First-principles data

Crystal, Symmetry, Case, Method, Result
Tc9Mo2Ta9, No. 47, -, r2SCAN meta-GGA, net spin moment 0.00 μB/atom
Sc4AsSe3, R-3m, spin-orbit: if heavy, r2SCAN meta-GGA, "300 K resistivity of 8-nm-wide square nanowires from r2SCAN, corrected for spin-orbit interaction where applicable 54.5 micro-ohm cm"
ZnPo, F-43m, -, r2SCAN's bands fitted to HSE06's (with spin-orbit coupling), "band gap E_g used in the calculation (HSE06 including spin–orbit interaction, overlap counted as negative) 0.00 eV"
KTiO(NO3)3, P21, -, r2SCAN+rVV10, theoretical density 2.32 g/cc; energy above the convex hull of competing phases 17 meV per atom; cohesive energy 4.40 eV atom⁻¹
Mg2CaBa2As2F4, No. 139, "gap: HSE06, wavelength: 193, thickness: 500", "r2SCAN with independent particles and HSE06's gap, at long wavelengths", independent-particle refractive index in the long-wavelength limit 2.26; static birefringence Δn (IPA) 0.039
WNb3(100), No. 51, -, r2SCAN meta-GGA, workfunction 4.59 eV
W2V2O11, No. 19, -, r2SCAN+U, V/N 14.2 Å³ per atom
TiMgCs2Si2(001), No. 115, -, r2SCAN meta-GGA, valence band maximum below the vacuum level 0.79 eV
WTi, No. 12, -, r2SCAN meta-GGA, net spin moment 0.00 μB/atom
ScAsS, No. 156, spin-orbit: if heavy, anisotropic Eliashberg theory in r2SCAN, "anisotropic Eliashberg T_c (r2SCAN, with any spin-orbit correction) 2.9 K"
Y2BC(20-1), No. 12, -, r2SCAN+rVV10, workfunction 3.59 eV
NaZn2HP2O8, No. 2, -, HSE06 hybrid DFT, calculated min. direct gap 6.23 eV
GaPd(210), No. 198, -, r2SCAN meta-GGA, workfunction 4.70 eV
NbKS2, No. 194, -, r2SCANh, calculated VBM–CBM gap 1.40 eV
GaLiSiSe4(211), No. 82, -, r2SCAN+rVV10, E_surf 0.70 J m-2
ZnCdS2, No. 33, -, HSE06+D3, net spin moment 0.00 μB/atom